Computed values

(101̄0) Zr₂Pd₄ZnAl surface [P3̄m1], 3.7 Å thick film by vdW-DF3-opt2 (remark: doubtful: it includes the strain energy of another functional's geometry) → surface energy 2.20 J m-2
(112̄0) In₄PAs₃ surface [R3̄m], 5.9 Å thick film by HSE (remark: doubtful: it includes the strain energy of another functional's geometry) → surface energy 0.71 J m-2
(100) CaCo₂As₂ surface [P4/nmm], 8.1 Å thick film by MACE-MPA-0 (machine-learned potential) → surface energy 0.89 J m-2
(112̄0) RhAl₃S₆ surface [R3̄], 12.0 Å thick film by SevenNet-l3i5+D3(BJ) (machine-learned potential) → surface energy 0.82 J m-2
(112̄0) Sc₄PdZnGa₂ surface [R3̄m], 7.0 Å thick film by SevenNet-0 (machine-learned potential) → surface energy 1.05 J m-2
(100) Na₄InBr₅ surface [I4/m], 14.4 Å thick film by LDA (remark: doubtful: it includes the strain energy of another functional's geometry) → surface energy 0.26 J m-2
LaNiGa [P63/mmc], (11-20) surface, 8.5 Å film by r²SCAN → surface energy 1.21 J m-2
MgSnCoF6 [P312], (11-20) surface, 5.3 Å film by HISS (remark: doubtful: it includes the strain energy of another functional's geometry) → surface energy 0.31 J m-2
(112̄0) Ti₂TaMo₃ surface [P3m1], 4.5 Å thick film by EAM (force field) → surface energy 1.89 J m-2
(010) La₂C₂O surface [C2/c], 8.6 Å thick film by r²SCAN → surface energy 0.79 J m-2
YNiP2 [I-4m2], (100) surface, 5.7 Å film by r²SCAN → surface energy 1.71 J m-2
La6CSb2 [Fm-3m], (111) surface, 17.3 Å film by mBEEF (remark: doubtful: it includes the strain energy of another functional's geometry) → surface energy 0.54 J m-2
(112̄0) Ta₂NbVN₄ surface [P6̄m2], 4.3 Å thick film by GGA-PBEsol → surface energy 3.32 J m-2
(110) V₂Mo surface [I4/mmm], 6.4 Å thick film by GGA-PBEsol → surface energy 2.91 J m-2
CdZn2S2Te [P3m1], (11-20) surface, 6.1 Å film by r²SCAN → surface energy 0.37 J m-2
Zr3Se2 [I4/mmm], (100) surface, 7.3 Å film by GGA-PBEsol → surface energy 1.69 J m-2
PtCu4 [I4/mmm], (110) surface, 7.7 Å film by HSE (remark: doubtful: it includes the strain energy of another functional's geometry) → surface energy 1.56 J m-2
(112̄0) Ga₃AlPSb₃ surface [P3m1], 8.4 Å thick film by LDA (remark: doubtful: it includes the strain energy of another functional's geometry) → surface energy 0.59 J m-2
(001) IrNi₂ surface [I4/mmm], 10.3 Å thick film by HSE12 (remark: doubtful: it includes the strain energy of another functional's geometry) → surface energy 2.29 J m-2
(101̄0) WCr₂ surface [P6₃/mmc], 12.4 Å thick film by GGA-PBEsol → surface energy 3.51 J m-2
Ag2TlAsS4 [I222], (010) surface, 13.6 Å film by HSE (remark: doubtful) → surface energy 0.13 J m-2
PrFe2Si2 [I4/mmm], (101) surface, 3.6 Å film by MS0 (remark: doubtful: it includes the strain energy of another functional's geometry) → surface energy 2.05 J m-2
(001) MgScNi surface [Cmcm], 9.4 Å thick film by HSEsol (remark: doubtful: it includes the strain energy of another functional's geometry) → surface energy 1.41 J m-2
Mg2Ti4CN [P-3m1], (11-20) surface, 6.1 Å film by HSE (remark: doubtful: it includes the strain energy of another functional's geometry) → surface energy 2.08 J m-2